Calculated properties

| Formula | System | Theory | Remark | Result |
|---|---|---|---|---|
| α-SiO₂(0001) (quartz) with 9.7 geminal Si–OH groups per nm² | C atom (bonded to H, O and 2 C) of intact adsorbed AlMe2(OiPr), coverage 0.70 × 10¹⁴ cm⁻² | HSE06 ΔSCF on r2SCAN+rVV10 geometries | its lab check passed, but had no case like this | C 1s XPS peak position on a binding-energy scale zeroed at the adsorbate-free surface's vacuum level and calibrated with one measured line 291.62 eV |
| bare Ru(0001) | C atom (in C9H15Pt; bonded to 2 H and C, and to Ru of the surface) of the adsorbed product of the step Pt(MeCp)Me3 → C9H15Pt* + H* (Pt(MeCp)Me3 dissociates at a C-H bond of the ring's methyl), coverage 0.99 per nm² | r2SCAN ΔSCF on r2SCAN+rVV10 geometries | its lab check passed, but had no case like this; the product may have lower forms | C 1s binding energy (referenced to the Fermi level, calibrated to one measured line) 283.70 eV |